Calculated properties

Q: What does DFT-r2SCAN give for monoclinic Hg<sub>4</sub>SSe<sub>3</sub> (space group Cm)?
A: The K<sub>0</sub> is 51 GPa.

Q: What does DFT (LDA) give for BaSrAl2 (space group Cmcm)?
A: The cell volume per atom is 35.4 A^3/atom.

Q: What does DFT-PBEsol give for monoclinic AlGaInN<sub>4</sub>Sc (space group Pm)?
A: The average distance between In and its 4 nearest neighbours is 2.117 angstrom and the average distance between Ga and its 4 nearest neighbours is 1.994 angstrom.

Task: estimate the DFT-HSE06 result for BaGdAuSe3 (space group Cmcm) (remark: doubtful: the step to a band edge, which was taken from another method's bands, may not hold here).
Answer: computed largest energy gap near the Fermi level 1.976 eV and computed occupied-unoccupied gap 1.976 eV